First-principles data

formula & system & theory & remark & min. Al-Ru bond distance [Å] & longest Al-Ru bond distance [Å] & Al-Al bond length (min) [Å] & maximum Al–Al bond length [Å] & aluminum–fluorine bond distance to the adsorbate [Å] \\
\hline
bare RuAl(110) & surface Al atom (bonded to 6 Ru and 2 Al, and to F of the adsorbate; level with the adsorbate-free surface's top heavy atom; one of 2 alike) beside reacted NF3 (split into N (on Al and Ru) and 3 × F (on Al and Ru)), coverage 1.00 per nm² & r²SCAN+rVV10 & other products may be lower & 2.52 & 2.73 & 2.90 & 2.97 & 1.75 \\